DFT results

When wurtzite CdS (P63mc) with an Cl-for-S substitution level of 1.39%, 2.8×10²⁰ per cm³ (periodically repeated neutral impurity, at the pure host's r2SCAN+rVV10 lattice constants, SOC not included) is calculated with LAK on r²SCAN geometries (remark: not checked against measurements), the doping-induced shift of the lowest sublevel of the split valence band edge is -0.249 eV, the spectral weight carried by the lowest component of the split valence band maximum is 9 %, the energy shift upon doping of the second-lowest component of the split valence band maximum is 0.001 eV and the spectral weight of the second-lowest VBM-derived level is 89 %.

We ran r²SCAN molecular dynamics on the recoil ejection of H2O from the surface of reconstructed amorphous SiO<sub>2</sub> with free OH, plus 2.8 HCl per nm² (0 K, 1.45 nm² cell, kick of H<sub>2</sub>O as one unit along the outward surface normal, not covalently bound, O 0.83 Å beneath the topmost atom) (remark: not checked against measurements; a learned potential made the glass) and found that its outward translational energy of desorbed H<sub>2</sub>O (estimated, 1.697 eV recoil) is 0.78 eV.

When SiH<sub>2</sub>Cl<sub>2</sub>* dissociation to SiH<sub>2</sub>Cl* + Cl* on the (10-12) face of Si-terminated TaSi<sub>2</sub> carrying 7.9 CH<sub>3</sub>O per nm² (simulation cell of 1.53 nm² in the surface plane) is calculated with r²SCAN+rVV10//rev-vdW-DF2 (remark: the same calculation in rev-vdW-DF2 missed its lab check on clean surfaces' barriers; the surface itself rearranges; the layer rearranges into a lower form than its reference; an adsorbed state may be short-lived; it may split as it lands; the layer has a lower arrangement that the search missed; the saddle has no imaginary mode on a rigid slab; counts from the reactant's rearranged layer; the top may be too high, as its layer is in a higher form than the reactant's; the search may have missed a lower arrangement of the layer; may include a further rebuilding of the surface; a lower path, on which other bonds change too, may exist; the barrier may be too low, as DFT didn't follow the whole path), the forward barrier E<sub>a</sub>,fwd, referenced to the adsorbed reactant is 0.92 eV.

We ran LAK ΔSCF on r²SCAN geometries on an In atom (with a share of the trapped electrons; neighbours O at 2.06, 2.14, 2.15 and 2.45 Å; nearest metal In at 2.85 Å; 2.05 Å from the defect) at an O vacancy (charge 0; the missing O was bonded to 3 In and 1 Zn; nearest metals In at 2.1 Å, In at 2.1 Å, Zn at 2.6 Å, In at 2.9 Å and Zn at 3.7 Å) in amorphous In-Ga-Zn oxide (In:Ga:Zn = 10:1:1) (remark: not checked against measurements; a learned potential made the glass) and found that its In 3d chemical shift in binding energy, referenced to the average of all In sites in the defect-free film is -0.30 eV.

When an O atom (bonded to 2 In and 2 Ga; 3.03 Å from the defect) at interstitial H (charge +1; as a hydroxyl; nearest metals Ga at 2.4 Å, Ga at 2.7 Å, Ga at 2.7 Å, Ga at 3.4 Å and In at 3.5 Å) in amorphous mixed oxide of indium, gallium and zinc in the atomic proportions 2:3:1 is calculated with r2SCAN (remark: such values missed their lab check; a learned potential made the glass), the ¹⁷O quadrupole coupling constant (C_Q) is -3.80 MHz and the electric field gradient asymmetry parameter is 0.84.

When an O atom (bonded to 2 In, 1 Ga and 1 Zn; 2.96 Å from the defect) at an O vacancy with one H 3.6 Å away (charge -1; as H on metal; the missing O was bonded to 2 In, 1 Ga and 1 Zn; the metals nearest to the vacant site are Zn at 1.8 Å, In at 1.8 Å, Zn at 2.5 Å, In at 2.7 Å and In at 3.5 Å) in amorphous mixed oxide of indium, gallium and zinc in the atomic proportions 4:1:1 is calculated with HSE06 on r²SCAN geometries (remark: such values missed their lab check; a learned potential made the glass; it may ionize in a larger cell; metals trap two of the electrons, and in HSE06 such forms are almost never as stable as charge +1), the ¹⁷O quadrupole coupling constant (C_Q) is 2.68 MHz.

We ran r²SCAN+rVV10 on Si(OEt)4 adsorbed on bare TiN(111), ending in Ti (non-dissociative adsorption, θ = 0.68 nm⁻²) (remark: the slab's magnetism is unchecked; the slab's magnetism is probably much exaggerated; at best metastable, as a reacted form is lower in r2SCAN+rVV10) and found that its net QTAIM charge of the adsorbate is -1.11 e, its ΔΦ is -1.38 eV and its absolute value of the Hirshfeld magnetic moment on the adsorbate is 0.49 μ_B.

When SiMe3(NMe2) adsorbed on hydroxylated monoclinic ZrO2(001), with 7.5 bridging OH per nm² (non-dissociative adsorption, θ = 0.93 nm⁻²) is calculated with ωB97M-V//r²SCAN+rVV10 (remark: not checked against measurements), the E<sub>ads</sub> (negative for stable adsorption) is -0.94 eV.

When the product complex of the gas-phase abstraction Rh(EtCp)(chd) + F → Rh(cyclo[CH2CHCHCHCHCH])(EtCp) + HF (doublet; chd: 1,3-cyclohexadiene) is calculated with ωB97X-D3(BJ), the relative entropy at 298 K and 1 bar (vs. separated reactants) is -103.9 J/(mol K), the Hirshfeld charge of the first reactant fragment is 0.23 e and the spin density summed over the first reactant's atoms is 1.00.

We ran r2SCAN on Co substituting for Ru at the Σ7 (321)[-111] symmetric tilt grain boundary in CsCl-type RuAl (substituting on the most compressed Ru site, one solute atom per 1.00 nm²) (remark: not checked against measurements) and found that its segregation energy relative to a substitutional site in bulk RuAl (negative = favorable segregation) is -0.46 eV.

When Pd at the Σ11 (332)[1-10] STGB in bcc Mo (solute swapped for a Mo atom 1.9 Å from the plane of the boundary, one per 0.93 nm² of boundary area) is calculated with r2SCAN (remark: this method missed its lab check), the segregation energy relative to a substitutional site in bulk Mo (negative = favorable segregation) is -1.14 eV.

We ran r2SCAN on Sn migration by the vacancy mechanism in Ru2Al3 (space group I4/mmm) (on Al's site, paired with a vacancy of Al) (remark: this method missed its lab check; an upper bound) and found that its diffusion activation energy at constant vacancy concentration is 1.22 eV.